1. bare W(110) versus amorphous Si3N4 with 4.3 NH2 and 4.3 NH per nm², initial uptake of Mo(CO)6 after the inhibitor aniline (100 Pa; a full layer wherever it stays), precursor at 10 Pa: transition-state theory on rev-vdW-DF2//r²SCAN+rVV10 (no better than guessing on published processes) (remark: this method missed its lab check on sticking probabilities; first steps on ideal surfaces, not a film's selectivity; one patch of a glass that a learned potential made; the slab has a lower form; this approach missed its lab check on selectivity; uptake on W(110) may be too high) log10 of the uptake selectivity for W(110) over Si3N4 (ratio of rates) at 150 °C 13.2, log10 of the uptake selectivity for W(110) over Si3N4 (ratio of rates) at 250 °C 11.5, log10 of the uptake selectivity for W(110) over Si3N4 (ratio of rates) at 350 °C 10.3